Simulation summary

Compound, Case, Functional, Remark, Result
an O vacancy with added F near the interface of amorphous HfO2 on amorphous Al2O3, 0.1 Å into the amorphous Al2O3 from interface 1, HISS, one site in one model; includes a wider rearrangement of the stack; not checked against measurements, binding energy with respect to atomic F (positive = exothermic binding) at EF = EC of amorphous HfO₂ 4.70 eV
an In dangling bond (backed by two P and one O) with added F near the interface of HfO2 on In-terminated InP(001), "1.0 Å into the InP from interface 2, the lower cation-terminated (001) face of InP against HfO2", HISS, "one site in one model; the site was built around H, so may be tight; a lower structure may be missing; the passivant also bonds to other atoms; its depth differs with its charge; not checked against measurements", "dissociation energy for release of a free F atom, defect charge q = +1 in both initial and final states 2.42 eV"
defect complex of N_O and F near the interface of amorphous SiO₂ on amorphous InGaZnO₄, "6.5 Å deep in a-InGaZnO₄, measured from interface 1", HSE, one site in one model; includes a wider rearrangement of the stack; an unsure charge correction; not checked against measurements, "dissociation energy for release of a free F atom, defect charge q = +4 in both initial and final states 3.10 eV; dissociation energy for release of a free F atom, defect charge q = +3 in both initial and final states 3.87 eV; dissociation energy for release of a free F atom, defect charge q = +2 in both initial and final states 3.46 eV"
F-decorated N vacancy near the interface of Al₀.₂₅Ga₀.₇₅N grown pseudomorphically on GaN(0001), "1.0 Å into the Al0.25Ga0.75N from interface 1, the Ga face, (0001), of GaN against Al0.25Ga0.75N", HISS, one site in one model; not checked against measurements, "dissociation energy for release of a free F atom, defect charge q = +2 in both initial and final states 6.48 eV; dissociation energy for release of a free F atom, defect charge q = +1 in both initial and final states 3.92 eV; dissociation energy for release of a free F atom, defect charge q = 0 in both initial and final states 4.56 eV; binding energy (BE) relative to gas-phase atomic F (EF − E_VBM = 0 in GaN, positive means bound) 5.54 eV; energy released on binding a free F atom with the Fermi level in the middle of the GaN band gap 5.33 eV; fluorine binding energy referenced to the isolated atom in the n-type limit (Fermi energy at the CBM of GaN, positive if favorable) 4.21 eV"